| compound | case | method | remark | thermodynamic threshold (T = 0 K) [eV] |
|---|---|---|---|---|
| dissociative (e,2e) reaction of gas-phase SrF leading to F⁺ and atomic Sr | - | PBE0-D3(BJ)//ωB97X-D3(BJ) | not checked against measurements | 22.96 |
| formation of a rearranged CoOI⁺ ion via e⁻ + CoOI₂ → CoOI⁺ + I + 2e⁻ in the gas phase | - | CCSD(T)//ωB97X-D3(BJ) | not checked against measurements; includes a large, rough spin-orbit shift; a ground state's spin is unsure | 10.13 |
| the gas-phase ion-pair formation e⁻ + CoCl2(PMe3) → CoCl(PMe3)⁺ + Cl⁻ + e⁻ | - | PBE0-D3(BJ)//ωB97X-D3(BJ) | not checked against measurements | 7.01 |
| gas-phase dissociative ionization e⁻ + AsH2(NHtBu) → AsH2⁺ + NHtBu + 2 e⁻ | - | ωB97M-V//ωB97X-D3(BJ) | not checked against measurements | 11.81 |
| the gas-phase dissociative electron attachment e⁻ + ReOCl2 → ReOCl⁻ + Cl | - | B2GP-PLYP-D3(BJ)//ωB97X-D3(BJ) | not checked against measurements | 2.25 |
| gas-phase CO⁺ formation via e⁻ + MnCl(CO) → MnCl + CO⁺ + 2e⁻ | - | B2GP-PLYP-D3(BJ)//ωB97X-D3(BJ) | not checked against measurements; spin-contaminated | 14.32 |
| gas-phase ion-pair formation e⁻ + SeH(OEt) → SeH⁻ + OEt⁺ (rearranged) + e⁻ | - | r2SCAN-D4//ωB97X-D3(BJ) | not checked against measurements | 6.28 |
| the gas-phase dissociative electron attachment e⁻ + NiCpH → NiH⁻ + Cp | - | CCSD(T)//ωB97X-D3(BJ) | not checked against measurements; a ground state's spin is unsure | 2.71 |
| gas-phase electron-impact dissociative ionization e + GeH₃(CF₃) → GeH₂(CF₃)⁺ + H + 2e | - | CCSD(T)//ωB97X-D3(BJ) | not checked against measurements | 12.10 |
| Cl⁺ fragment ion production via e⁻ + RuCl₃ → RuCl₂ + Cl⁺ + 2e⁻ in the gas phase | - | CCSD(T)//ωB97X-D3(BJ) | not checked against measurements | 15.24 |
| the gas-phase dissociative electron attachment e⁻ + ZnMe2(PMe3) → ZnMe(PMe3)⁻ (as loosely held pieces) + CH3 | - | ωB97M-V//ωB97X-D3(BJ) | not checked against measurements | 2.40 |
| the gas-phase ion-pair formation e⁻ + CuCl(NMe3) → Cu(NMe3)⁺ + Cl⁻ + e⁻ | - | ωB97M-V//ωB97X-D3(BJ) | not checked against measurements | 6.91 |
| the gas-phase dissociative electron attachment e⁻ + CHFI2 → CHI2 + F⁻ | - | ωB97M-V//ωB97X-D3(BJ) | not checked against measurements | 1.14 |
| process e⁻ + ZnCl₂(AsH₃) → ZnCl₂⁻ + AsH₃ (DEA, gas phase) | - | B2GP-PLYP-D3(BJ)//ωB97X-D3(BJ) | not checked against measurements | -0.73 |
| gas-phase electron-impact dissociative ionization e + WCl₂ → WCl⁺ + Cl + 2e | - | CCSD(T)//ωB97X-D3(BJ) | not checked against measurements; a ground state's spin is unsure | 12.39 |
| gas-phase dissociative electron attachment e⁻ + nPrOH → CH3CH2CH2O⁻ + H | parent molecule: 1-propanol | CCSD(T)//ωB97X-D3(BJ) | not checked against measurements | 2.70 |
| electron-induced fragmentation of a free Pd(O₂CH)₂ molecule into Pd(O₂CH) + O₂CH⁺ + 2e⁻ with the ion in a rearranged structure | - | B2GP-PLYP-D3(BJ)//ωB97X-D3(BJ) | not checked against measurements | 10.82 |
| electron-impact fragmentation of MgI(OH) gas into the cation Mg(OH)⁺ and the atomic anion I⁻ | - | PBE0-D3(BJ)//ωB97X-D3(BJ) | not checked against measurements | 7.96 |
| the gas-phase dissociative ionization e⁻ + C2H3Cl → CH2CCl⁺ + H + 2 e⁻ | parent molecule: chloroethylene | CCSD(T)//ωB97X-D3(BJ) | - | 12.80 |
| I⁺ fragment ion production via e⁻ + BFI → BF + I⁺ + 2e⁻ in the gas phase | - | CCSD(T)//ωB97X-D3(BJ) | not checked against measurements | 11.36 |
| fragmentation of gaseous TaF(NH₂) into TaF and NH₂⁻ upon electron capture | - | B2GP-PLYP-D3(BJ)//ωB97X-D3(BJ) | not checked against measurements; a ground state's spin is unsure; spin-contaminated | 3.92 |
| gas-phase dissociative electron attachment e⁻ + tBuNHNH2 → CH3C(CH2)(CH3)NHNH2 + H⁻ | parent molecule: tert-butylhydrazine | r2SCAN-D4//ωB97X-D3(BJ) | not checked against measurements | 3.39 |
| the gas-phase dissociative electron attachment e⁻ + NFBr2 → NFBr⁻ (as loosely held pieces) + Br | - | ωB97M-V//ωB97X-D3(BJ) | not checked against measurements | -0.86 |
| the gas-phase dissociative electron attachment e⁻ + ZrCl2(OMe)2 → ZrCl(OMe)2⁻ + Cl | - | PBE0-D3(BJ)//ωB97X-D3(BJ) | not checked against measurements | 4.58 |
| gas-phase ion-pair formation e⁻ + Si(iBu)F2 → SiF2⁻ + iBu⁺ (rearranged) + e⁻ | - | PBE0-D3(BJ)//ωB97X-D3(BJ) | not checked against measurements | 7.78 |
| gas-phase electron-impact dissociative ionization e + TiI₂ → TiI⁺ + I + 2e | - | B2GP-PLYP-D3(BJ)//ωB97X-D3(BJ) | not checked against measurements; includes a large, rough spin-orbit shift | 10.46 |
| the gas-phase dissociative ionization e⁻ + Sn(NMe2)4 → Sn(NMe2)3⁺ + NMe2 + 2 e⁻ | - | PBE0-D3(BJ)//ωB97X-D3(BJ) | not checked against measurements | 8.50 |
| dissociative electron attachment to gas-phase S₂F₂ yielding SF⁻ + SF | parent molecule: disulfur difluoride | B2GP-PLYP-D3(BJ)//ωB97X-D3(BJ) | not checked against measurements | 1.04 |
| the gas-phase ion-pair formation e⁻ + IrH(CO)4 → IrH(CO)3⁻ + CO⁺ + e⁻ | - | ωB97M-V//ωB97X-D3(BJ) | not checked against measurements | 14.02 |
| gas-phase dissociative electron attachment e⁻ + SH(OMe) → SH⁻ + OCH3 | - | r2SCAN-D4//ωB97X-D3(BJ) | not checked against measurements | 0.09 |
| gas-phase dissociative ionization e⁻ + GeCl3(Me-amd) → GeCl3⁺ + Me-amd + 2 e⁻ | Me-amd: N,N'-dimethylacetamidinato | B2GP-PLYP-D3(BJ)//ωB97X-D3(BJ) | not checked against measurements | 12.01 |
| the gas-phase ion-pair formation e⁻ + SiF2BrI → SiF2Br⁺ + I⁻ + e⁻ | - | ωB97M-V//ωB97X-D3(BJ) | not checked against measurements | 8.60 |